reaction SiH3CH3* → CH3* + SiH3* on Si-terminated tetragonal MoSi2(112) precovered with 16.9 F per nm², surface cell area 1.24 nm² / optB88-vdW//rev-vdW-DF2 (remark: the same calculation in rev-vdW-DF2 missed its lab check on clean surfaces' barriers; the layer has a lower arrangement that the search missed; the surface itself rearranges; the layer rearranges into a higher form than its reference, and a lower one may exist; may include a further rebuilding of the surface; the clean surface was searched harder than the layer; it binds differently on the clean surface) / change in transition-state energy from the clean surface, with both energies relative to the gas: 2.12 eV
2H-MoS2 in P63/mmc, N on S's site next to Se on S's site, 2H polytype, at the measured lattice, charge 0, C1 symmetry, local vibrational mode: the highest of 4 / r2SCAN / isotopic shift in harmonic frequency on replacing the defect's ¹⁴N with ¹⁵N: -17.5 1/cm
wurtzite GaN in P63mc, As on N's site next to Cd on Ga's site, charge 0, spin 1/2, about Cs symmetry, nucleus: N with 4 Ga at 1.94 to 1.96 Å, 3.2 Å from the atom with the most spin, mean of 2 alike / HSE06 / p-projected spin magnetization within the atom's PAW sphere: 0.032 electrons
layered hexagonal phase of Al0.75Sc0.25N containing zinc at 8.33% and zirconium at 8.33% of the cation sites, constrained to stay flat, relaxed lattice parameters and positions (zero stress), one Al28Sc12Zr4Zn4N48 SQS, no configurational averaging / r2SCAN+rVV10 / cell volume normalized per cation site: 22.39 Å³ / c/a: 1.263
4H-SiC in P63mc, B on C's site next to vanadium (V, which isn't a vacancy) on Si's site, 4H polytype, charge 0, on the C site with 4 Si at 1.89 Å and the Si site with 4 C at 1.88 to 1.89 Å, atom: V with 1 B at 1.94 Å and 3 C at 1.94 Å, part of the defect / PBEsol ΔSCF on r2SCAN geometries (remark: such values missed their lab check, which had only other elements; less sure, as charge may have moved towards the hole) / 2p binding-energy shift of V with respect to vanadium (V) on a Si site, q = +1: -1.05 eV
the gas-phase silylation Ru(Me-amd)2(CO)2 + SiH2Cl2 → Ru(Me-amd)(SiHCl2)(CO)2 + HMe-amd, HMe-amd: N,N'-dimethylacetamidine, Me-amd: N,N'-dimethylacetamidinate / ωB97X-D3(BJ) / activation entropy ΔS‡ at 298 K and 1 bar for the singlet pathway from isolated reactants: -227.0 J/(mol K) / zero-point vibrational energy contribution to the enthalpy of activation from separated reactants along the singlet path: 8.7 kJ mol⁻¹
Mg at the Σ11 (113)[1-10] symmetric tilt grain boundary in fcc Rh, substituting for Rh, 8.35 solute atoms per nm² / LAK + Landauer transport (remark: the same calculation in r2SCAN missed its lab check on pure metals' clean boundaries; may not be converged) / excess specific resistance relative to the clean boundary: 0.517 fΩ m² / specific resistance (resistance × area): 0.703 fΩ m² / mean electron reflectivity: 62.6 % / Landauer conductance divided by cross-sectional area: 0.8905 ×10¹⁵ S/m²
perovskite CaTiO3 with 2 Ca replaced by Pb in a supercell of 8 formula units, stress-free crystal modeled by one SQS with P42mc symmetry, pseudocubic lattice constants a ≤ b ≤ c / PBEsol on r2SCAN+rVV10 geometries (remark: not checked against measurements) / average Born effective charge of Pb along the a axis: 3.42 e / mean Born effective charge Z*bb of Pb: 3.42 e / avg. Pb Born effective charge (BEC, cc component): 3.76 e / average Born effective charge of Ca along the a axis: 2.58 e / mean Born effective charge Z*bb of Ca: 2.58 e / avg. Ca Born effective charge (BEC, cc component): 2.57 e
Si(001)-2×1 with all other surface sites capped by H, band of the antisymmetric Ge-H stretch of GeH3 bonded to Sn (2 modes per cell) at the reacting site after the step Ge2H6(g) → GeH3* + GeH3* (at the two atoms of one dimer (bare Si and bare Sn)), cell area 2.4 nm² / rev-vdW-DF2 (remark: the product may have lower forms) / harmonic freq. (intensity-weighted avg.): 2070 1/cm
free-standing Hf0.5Zr0.5O2 slab (parent phase: antipolar orthorhombic Pbca, orientation: (211), cation layers: 5), hkl for a 10.0 × 5.2 × 5.1 Å cell, Hf/Zr planes alternating, 4 × (O → NH) per face per 90 Å² / r2SCAN+rVV10 (remark: not checked against measurements; sensitive to the arrangement of H) / mean bond length in cation plane 1 from the higher-E_vac surface: 2.139 Å / mean bond length in cation plane 2 from the higher-E_vac surface: 2.141 Å / mean bond length in cation plane 3 from the higher-E_vac surface: 2.141 Å / mean bond length in cation plane 4 from the higher-E_vac surface: 2.141 Å / mean bond length in cation plane 5 from the higher-E_vac surface: 2.138 Å
the reaction Ni(EtCp)2* → Ni(cyclo[C(CHCH3)CHCHCHCH])(EtCp)* + H* on Al/Ni-terminated NiAl(110) precovered with 11.0 H per nm², 1.64 nm² cell / harmonic transition-state theory on rev-vdW-DF2 (remark: this method missed its lab check on clean surfaces' barriers; may be too fast, as any rise to the separated fragments isn't counted) / log10 of the forward rate constant in s⁻¹ at 200 °C: 1.8 / log10 of the forward rate constant in s⁻¹ at 300 °C: 3.7 / log10 of the forward rate constant in s⁻¹ at 400 °C: 5.0 / decadic logarithm of the reactive sticking coefficient at 300 °C in the absence of blocking by the layer: -7.6
baddeleyite (zirconium dioxide), N–Nb complex (N_O–Nb_Zr), most stable geometry for each charge state / DD-r2SCAN (remark: the supercell may bias an open shell's anisotropy; not checked against measurements) / lowest principal value of the defect elastic dipole, q = -1, Fermi energy at the valence-band maximum (expansion positive): -1.8 eV / median eigenvalue of Pij for q = -1 and EF = Ev (positive = lattice expansion): 0.1 eV / largest elastic dipole eigenvalue at charge -1, Fermi energy at the valence-band maximum (positive if the lattice expands): 3.7 eV
wurtzite cadmium sulphide, vanadium substitutional on Cd / DD-RSH-CAM (remark: this method missed its lab check) / highest stable charge q: 1 e / lower limit of the stable charge states: 0.00 e
cubic yttria in Ia-3, Zr substitutional on Y (Zr_Y), charge 0, spin 1/2, on the Y site with 6 O at a mean 2.28 Å, about C3 symmetry, nucleus: Y with 6 O at 2.25 to 2.32 Å, 3.5 Å from the atom with the most spin, mean of 3 alike / r2SCAN on HSE06 geometries / net unpaired spin inside the atomic Voronoi polyhedron: 0.002 electrons
H-covered Si(001)-2×1, reaction GeH3SiH3(g) + H* → SiH3* + GeH4(g) (exchange with a surface group; the molecule's Si atom gives one of its own H atoms to the leaving group, and takes the surface's) at a surface Ge atom next to Si, 2.36 nm² cell / r2SCAN+rVV10 (remark: not checked against measurements) / reactant adsorption energy (negative if bound): -0.36 eV / overall reaction energy ΔE (isolated reactants → isolated products): -0.27 eV / reaction energy from isolated reactants to adsorbed products (before desorption): -0.42 eV / ΔE_des (gaseous product): 0.15 eV
hydroxylated α-Al2O3(1-102), with 4.1 terminal OH and 4.1 bridging OH per nm², after adsorbing 4.9 HCl per nm², removal of one surface atom as H2O(g), 1.22 nm² surface cell / HSE06//r2SCAN+rVV10 (remark: not checked against measurements; an upper bound; the starting surface has a lower form) / energy cost of removal at the easiest site found, with any ligands abstracted from the surface: 0.90 eV
first transition state in the aqueous cleavage of the Si-O bond of SiF3-OZr(OH)3 (a cluster model of a silicate of Zr) by water (helped by H3PO4), 3 further explicit waters, etchant at 1 mol/L, associative path; at this point: Si-O forms and 2 H transfers / B3LYP-D4/C-PCM / internuclear distance of the scissile Si–O bond to the leaving group: 1.626 Å / unsigned wavenumber of the imaginary mode: 404 1/cm / interatomic distance r(Si-O) for the developing bond: 1.849 Å / ∠(incoming group···central atom–leaving group): 89 deg
Y,H-codoped polar orthorhombic HfO2 (Pca2₁) with Y on 6.25% of cation sites and H on 3.12% of anion sites, relaxed lattice parameters and positions (zero stress), one Hf30Y2O62H2 SQS, no configurational averaging / PBEsol (remark: not checked against measurements) / direction-averaged optical permittivity: 5.11
thermal CpCo(CO)2 + HCOOH ALD process for Co on the Co(0001) surface, doses: 10 Pa for 2 s then 100 Pa for 10 s, with 5 s purges / a mean-field microkinetic model on rev-vdW-DF2 (worse than guessing on published processes) (remark: this model missed its lab check; may miss an oxide, with no Hubbard U; the model has no sink for the precursor's carbon, so any that stays limits growth; rests on which adsorbates are assumed to crowd each other; the precursor may go on decomposing, so the real window may end far lower; the film may be impure) / low-temperature edge of the ALD window for temperatures scanned from 50 to 400 °C: 325 °C
stibnite antimony sulfide in Pnma, Si substitutional on S (Si_S), Wyckoff position 4c, coordinated by 3 Sb at an average distance of 2.75 Å, most favourable growth conditions, Δμ_Si = -1.19 eV and Δμ_S = -0.53 eV relative to the elemental phases / r2SCAN+rVV10 with HSE06 band edges (remark: a lower state may be missing; not checked against measurements) / formation energy E_f of the defect with charge +4 for a Fermi level at the top of the valence band: -2.11 eV / formation energy E_f of the defect with charge -2 for a Fermi level at the top of the valence band: 5.17 eV
reaction Mo(CH2CHCH2)Cp(CO)2* → Mo(CH2CHCH2)Cp(CO)* + CO* on Mo(111) / RPBE//rev-vdW-DF2 (remark: this method puts whole depositions too far uphill; an adsorbate's ring lies on the surface, and has nearly left its metal) / reaction energy E_rxn, non-interacting separate adsorbates: -0.38 eV
β-gallium(III) oxide, Ca–vacancy complex (Ca_Ga–Va_Ga), charge -1, spin 1/2, on the Ga site with 4 O at a mean 1.84 Å and the Ga site with 6 O at a mean 2.00 Å, about C1 symmetry, nucleus: O with 1 O at 1.30 Å and 1 Ga at 1.97 Å, 1.3 Å from the atom with the most spin / r2SCAN on HSE06 geometries / ¹⁷O quadrupole coupling constant: -13.8 MHz / net unpaired spin inside the atomic Voronoi polyhedron: 0.459 electrons
wurtzite Al0.67Sc0.33N with Y on 16.7% of the cation sites, (0001) film at +1% biaxial strain, one quasi-random Al24Sc16Y8N48 cell, uniform polarization reversal through the layered hexagonal structure / PBEsol (remark: the same calculation in r2SCAN+rVV10 missed its lab check; real films switch at far lower fields) / intrinsic Ec from the steepest slope of the path (forward): 11.3 MV/cm / intrinsic coercive field from max. dE/dP along the path, backward switching: 11.5 MV/cm
metathesis reaction MoH(O)2I + SiH4 → MoH2(O)2 + SiH3I in the gas phase / transition-state theory with Eckart tunneling on PW6B95-D3(BJ)//ωB97X-D3(BJ) (remark: not checked against measurements) / log10 k_HPL at 100 °C (k in cm³/molecule/s): -24.4 / log10 k_HPL at 200 °C (k in cm³/molecule/s): -22.1 / log10 k_HPL at 300 °C (k in cm³/molecule/s): -20.5 / log10 k_HPL at 400 °C (k in cm³/molecule/s): -19.4